DFT results

With PBE, we obtain for a vanadium-on-Zr substitution in ZrN (I4/mmm, no. 139) (+3% biaxial strain in the (001) plane, 1/16 doping) a substitution energy of 2.36 eV.
Calculations on a W-on-Ta substitution (site 1 of 2) in LaYTa2O8 (P2, no. 3) (1 out of 4) with PBEsol yield a lattice parameter a of 5.189 Å, a length of lattice vector b of 5.539 Å, a c of 5.388 Å, an average nearest-neighbor distance at the 6-coordinate dopant site of 2.009 Å and a volumetric strain based on volume per atom of -0.251 %.
Calculations on the (110) surface of TaWMo (I4mm) (4.5 Å film) with PBE (remark: doubtful: it includes the strain energy of another functional's geometry) yield a surface energy γ of 3.11 J/m2.
With PBE, we obtain for Bi substituting for Sb in pyrargyrite Ag3SbS3 (R3c) (1 in 4) (remark: doubtful: it includes the strain energy of another functional's geometry) a substitution energy of 0.01 eV.